crystal; symmetry; system; method; result
TiNb2B2; P4/mbm; -; MACE-MPA-0 (machine-learned potential); enthalpy of formation -0.68 eV per atom
Ca1 Ni5 Sc4; P4/mmm; (110) slab, film 6.7 angstroms in thickness; LDA; average DOS within approximately ±0.2 eV of the Fermi level 0.679 states/eV per atom